Simulation summary

When AlSc₇ (#225) is calculated with r²SCAN, the rigidity modulus is 33.8 GPa, the elastic modulus (E) is 85.2 GPa, the transverse contraction ratio is 0.26, the crystallographic density Dx is 3.02 g/cm3, the inverse volume compressibility is 59.1 GPa and the Ranganathan–Ostoja-Starzewski anisotropy index is 1.9.